{"compound": "Rh₃CuZn₂(010) slab", "space_group": "Cmmm, orthorhombic", "system": "thickness t = 12.6 Å", "method": "r²SCAN", "computed energy band gap [eV]": 0.00}
{"compound": "La₅Ga₂(110) slab", "space_group": "Ibam, orthorhombic", "system": "thickness t = 14.0 Å", "method": "HSE12s", "computed energy band gap [eV]": 0.00}
{"compound": "ordered Mg₀.₂₅Zn₀.₇₅O", "system": "film, in (100) orientation,, t ≈ 11 Å, outermost Zn atoms replaced with Cd", "method": "PBEsol", "computed energy band gap [eV]": 0.26}
{"compound": "LaRhNiP₂", "space_group": "P4/nmm, tetragonal", "method": "PBEsol+DMFT", "computed energy band gap [eV]": 0.00}
{"compound": "Fr₃Bi(110) slab", "space_group": "Fm3̄m, cubic", "system": "thickness t = 13.3 Å", "method": "PBEsol", "computed energy band gap [eV]": 0.00}
{"compound": "Sb₃AsS₆", "space_group": "P2₁/m, monoclinic", "system": "freestanding sheet, 2 layers thick", "method": "r2SCAN+D3(BJ)", "computed energy band gap [eV]": 0.69}
{"compound": "Cs₅AgO₂Te", "space_group": "P4/mmm, tetragonal", "method": "rMS-RPBEl", "computed energy band gap [eV]": 1.72}
{"compound": "TiTaNb2C3", "space_group": "R3m", "system": "(11-20) surface, 6.2 Å film", "method": "HSE03", "computed energy band gap [eV]": 0.00}
{"compound": "MgZn₂SSe₂(112̄0) slab", "space_group": "P3m1, trigonal", "system": "thickness t = 6.0 Å", "method": "HSEsol", "computed energy band gap [eV]": 3.25}
{"compound": "Zr₆PdSe₂", "system": "film, in (101̄0) orientation,, slab thickness of about 13 Å, indexed in the ordered cell, Zr atoms nearest the surface replaced with Ti", "method": "HISS", "computed energy band gap [eV]": 0.00}
{"compound": "FeCo₅Ga₄(110) slab", "space_group": "P4/mmm, tetragonal", "system": "thickness t = 4.0 Å", "method": "PBEsol", "computed energy band gap [eV]": 0.00}
{"compound": "RhPt₂Sn₄", "space_group": "C2/m, monoclinic", "method": "vdW-DF2", "computed energy band gap [eV]": 0.00}